Simulation summary

r2SCAN + SOC predicts that Mn₂Co₅GeB₂ in P4/mbm, No. 127 has a magnetocrystalline anisotropy coefficient of 0.88 MJ/m³, a MAE of 0.080 meV per magnetic atom, a μ₀H_a of 1.9 T, a magnetic hardness parameter κ of 0.91 and an upper bound on (BH)_max of 264 kJ/m³.

r2SCAN + SOC predicts that MnHfSb₂O₈ in Cmmm, No. 65 has a magnetocrystalline anisotropy coefficient of 0.018 MJ/m³ and a MAE of 0.017 meV per magnetic atom.

r2SCAN + SOC predicts that YMnO4 in I41/amd has a magnetocrystalline anisotropy coefficient of 0.098 MJ/m³ and a MAE of 0.048 meV per magnetic atom.

r2SCAN + SOC predicts that CrPaZrO₆ in P-31c, No. 163 has a magnetocrystalline anisotropy coefficient of 0.14 MJ/m³, a MAE of 0.097 meV per magnetic atom, a μ₀H_a of 1.1 T, a magnetic hardness parameter κ of 1.34 and an upper bound on (BH)_max of 19 kJ/m³.

r2SCAN + SOC gives NiRuRh₆ in P4/mmm, No. 123 a magnetocrystalline anisotropy coefficient of 0.27 MJ/m³ and a MAE of 0.18 meV per magnetic atom.

r2SCAN + SOC predicts that Sc₃Mn₂Ge₃ in P6₃/mcm, No. 193 has a magnetocrystalline anisotropy coefficient of -0.16 MJ/m³ and a MAE of -0.070 meV per magnetic atom.

r2SCAN + SOC gives NbCrSi in Pnma, No. 62 a magnetocrystalline anisotropy coefficient of 0.11 MJ/m³ and a MAE of 0.031 meV per magnetic atom.

r2SCAN + SOC predicts that HfVPt6 in P4/mmm has a magnetocrystalline anisotropy coefficient of 0.48 MJ/m³ and a MAE of 0.37 meV per magnetic atom.

r2SCAN + SOC gives FeRh₄Ga₅ in P4/mmm, No. 123 a magnetocrystalline anisotropy coefficient of 0.093 MJ/m³ and a MAE of 0.078 meV per magnetic atom.

r2SCAN + SOC predicts that VCr₂Co₅ in I4/mmm, No. 139 has a magnetocrystalline anisotropy coefficient of -0.11 MJ/m³ and a MAE of -0.0079 meV per magnetic atom.

r2SCAN + SOC predicts that V₄Ru₃Ir in Pmmm, No. 47 has a magnetocrystalline anisotropy coefficient of 0.24 MJ/m³, a MAE of 0.042 meV per magnetic atom, a μ₀H_a of 1.3 T, a magnetic hardness parameter κ of 1.19 and an upper bound on (BH)_max of 43 kJ/m³.

r2SCAN + SOC predicts that Hf₈Co₃Cu in C222, No. 21 has a magnetocrystalline anisotropy coefficient of 0.42 MJ/m³ and a MAE of 0.19 meV per magnetic atom.

r2SCAN + SOC predicts that Ti12CuZn3 in P4/mmm has a magnetocrystalline anisotropy coefficient of 0.0001 MJ/m³ and a MAE of 0.00 meV per magnetic atom.

r2SCAN + SOC predicts that Ti₂V₂Ga in C2/m, No. 12 has a magnetocrystalline anisotropy coefficient of 0.014 MJ/m³ and a MAE of 0.0033 meV per magnetic atom.

r2SCAN + SOC predicts that Eu(SH)Br in P6₃mc, No. 186 has a magnetocrystalline anisotropy coefficient of 0.15 MJ/m³ and a MAE of 0.095 meV per magnetic atom.

r2SCAN + SOC gives Cr₃CoAs₄ in P2/m, No. 10 a magnetocrystalline anisotropy coefficient of 0.10 MJ/m³, a MAE of 0.020 meV per magnetic atom, a μ₀H_a of 0.73 T, a magnetic hardness parameter κ of 1.03 and an upper bound on (BH)_max of 24 kJ/m³.